Computed values

Fe7Ni (space group Cmmm) by PET-OMat-S (machine-learned potential) -> softest optical mode frequency at q = 0 (negative if unstable) 36.88 cm^-1
ordered BiSbS₀.₅Te₂.₅, freestanding sheet by PET-OMat-S (machine-learned potential) -> E_form -0.19 eV atom⁻¹
Cs2SnGeI6 (space group P4/m), -3% uniaxial strain along [001], other dimensions held by PBE -> avg. NN distance r_NN 3.207 Å, shortest Ge nearest-neighbour distance 2.990 Å, d_max from Ge to its first coordination shell 3.029 Å
tetragonal CaTiS₃ (space group P4mm) by PBE -> E_form -1.45 eV atom⁻¹